Simulation summary

At the r2SCAN level, YMgCo2Ni2 (Imm2) shows a cell volume per atom of 14.3 Å^3/atom.